First-principles data

Crystal	System	Method	Remark	Number of free holes per dopant
P-4m2 phase of InAlP2 with zinc substituted for 6.25% of its aluminum atoms (6.8×10²⁰ dopants per cm³)	ordered-alloy model without spin-orbit coupling, periodic arrangement of neutral dopant atoms, undoped bulk r2SCAN cell dimensions	LAK on r2SCAN geometries	not checked against measurements	1